Q: What does DFT (r2SCAN) give for Cu2NiSe3 (P-6m2)?
A: The average DOS within approximately ±0.4 eV of the Fermi level is 0.580 states/eV per atom, the near-EF spin polarization is -40.35 % and the largest single-site spin moment (m_max) is 0.849 μB.

Q: What does DFT (PBEsol) give for Mn9PtNi2 (P4/mmm) (remark: not the ground state; doubtful)?
A: The average DOS within approximately ±0.4 eV of the Fermi level is 1.411 states/eV per atom, the near-EF spin polarization is 8.44 % and the largest single-site spin moment (m_max) is 0.433 μB.

Task: estimate the DFT (PBE) result for VMnZnAl₉ (P6̄m2).
Answer: average DOS within approximately ±0.4 eV of the Fermi level 0.525 states/eV per atom, near-EF spin polarization -14.87 % and largest single-site spin moment (m_max) 1.763 μB

Task: estimate the DFT (PBE) result for La₃Ru₈B₆ (Fmmm) (shear strain of +3.6% between the [100] and [001] directions).
Answer: average DOS within approximately ±0.4 eV of the Fermi level 0.695 states/eV per atom, E_strained − E_unstrained 4.070 meV per atom and τ_shear 2.687 GPa